Calculated properties

Calculations on Sr₂SeSO₂ (Cc) (+2% biaxial strain parallel to (001)) with HSE06@PBE yield a theoretical electronic band gap of 2.48 eV.
Calculations on rutile HfO₂ with HSEsol yield a theoretical electronic band gap of 5.54 eV. Measurements on HfO2 (phase not stated) find a band gap of 5.65 eV (300 K).
Calculations on WMo₄ (R3̄m) with PBE yield a theoretical electronic band gap of 0.00 eV.
Calculations on Bi₄Sb₂Te₉ (C2/m) (-1.5% axial strain in the [010] direction) with B3LYP yield a theoretical electronic band gap of 0.74 eV.
Calculations on In₃Al₄P₅As₂ (Cm) (+2.4% shear, axes [001] and [010]) with PBE yield a theoretical electronic band gap of 1.13 eV.
With MS2, we obtain for HgZnSe2 (R3m) (remark: doubtful: so small a gap may close between the k-points) a theoretical electronic band gap of 0.06 eV.
With rev-vdW-DF2, we obtain for thortveitite-type Y₂Si₂O₇ a theoretical electronic band gap of 4.71 eV.
Calculations on berthierite (FeSb2S4) (Pnma) with PBE0 (remark: doubtful) yield a theoretical electronic band gap of 2.08 eV.
With PBE0, we obtain for Sr₂ZrTiO₆ (P4/mmm) (ordered P4/mmm structure with 33% unlike-atom pairs) a theoretical electronic band gap of 4.11 eV.
With r²SCAN, we obtain for YAu₂ (I4/mmm) a theoretical electronic band gap of 0.00 eV.
With HSEsol, we obtain for Ba₂SrSn₃O₉ (P2/m) (at the lattice parameters of Ba₂SrTi₃O₉) a theoretical electronic band gap of 4.23 eV.
Calculations on Al₂SbBr (P6̄m2) with r2SCAN+rVV10 yield a theoretical electronic band gap of 0.00 eV.
Calculations on AuCdSn2 (P-3m1) (-3% biaxial strain in the (10-10) plane) with r²SCAN yield a theoretical electronic band gap of 0.00 eV.
Calculations on InGaAlP₃ (P3m1) (at the lattice parameters of InGaAlAs₃) with HSE06 yield a theoretical electronic band gap of 1.43 eV.
Calculations on HfSn₃O₈ (Cmmm) with GW (G0W0 from PBE) yield a theoretical electronic band gap of 1.98 eV.
Calculations on Ir₄SiGe₃ (Pm) with r²SCAN yield a theoretical electronic band gap of 0.00 eV.
With PBEsol, we obtain for B27 FeB (+2% biaxial strain in (001), no Poisson relaxation) a theoretical electronic band gap of 0.00 eV. Experimentally, unstrained FeB (Pnma) has a band gap of 0 eV (a metal, no gap).
Calculations on fluorite-type SiO2 (Fm-3m) with HSE06@PBE yield a theoretical electronic band gap of 3.62 eV. In the lab, SiO2 (amorphous, fused silica) shows a band gap of 9.0 eV (298 K).
With GW (G0W0 from PBE), we obtain for HfZr3Se8 (P-4m2) a theoretical electronic band gap of 0.85 eV.
Calculations on beta-TaNO (-3.6% axial strain in the [001] direction) with PBE0@PBE yield a theoretical electronic band gap of 3.78 eV. When unstrained TaNO (P21/c) is measured, the band gap is 2.4 eV (powder, metal-loaded photocatalyst).
Calculations on RuVO₄ (Cmmm) with PBEsol+U yield a theoretical electronic band gap of 0.00 eV.
Calculations on Sr₂BN₂I (R3̄m) with PBE yield a theoretical electronic band gap of 2.48 eV.
With PBE+D4, we obtain for RbLiBi₂O₄ (C2) (remark: doubtful: it relaxed to a cell whose proportions differ from the given one's by over 8%) a theoretical electronic band gap of 2.00 eV.
Calculations on rock-salt NaCl (Fm3̄m) (P = 1 GPa) with r²SCAN yield a theoretical electronic band gap of 6.19 eV. As measured, NaCl (Fm-3m) at ambient pressure has a band gap of 8.6 eV (298 K).
With revPBE+D3(BJ), we obtain for CuAu-ordered CuInTe2 (P-4m2) (at 2 GPa) a theoretical electronic band gap of 0.20 eV. Measurements on CuInTe2 (chalcopyrite, I-42d) at ambient pressure find a band gap of 0.95 eV (298 K).
Calculations on an isolated sheet of GeSe (biaxial strain ε∥ = -3%) with PBE (remark: doubtful: the k-points may have missed a band edge, or a crossing of bands) yield a theoretical electronic band gap of 0.43 eV.
Calculations on K2PO3F (Pnma) (+1.2% uniaxial strain along [100]) with HSE06@PBE yield a theoretical electronic band gap of 6.43 eV.
With PBEsol, we obtain for In₂TeS (Fmmm) (+1% biaxial strain parallel to (001)) a theoretical electronic band gap of 0.00 eV.
With GW (G0W0 from PBE), we obtain for rutile SnO2 (P42/mnm) (+3.6% biaxial strain in the (001) plane) a theoretical electronic band gap of 2.06 eV. Measurements on unstrained SnO2 (tetragonal, P42/mnm) find a band gap of 3.6 eV.
With PBEsol, we obtain for BeCdSi₂P₄ (I4̄) (P = 16 GPa) a theoretical electronic band gap of 0.93 eV.
Calculations on Li₂RhScO₄ (P3̄m1) with GW (G0W0 from PBE) yield a theoretical electronic band gap of 2.23 eV.
Calculations on Ta₂C (Pbcn) (at the lattice parameters of Mo₂C) with WC yield a theoretical electronic band gap of 0.00 eV. As measured, unstrained Ta2C (hexagonal) has a band gap of 0 eV (metallic, no gap).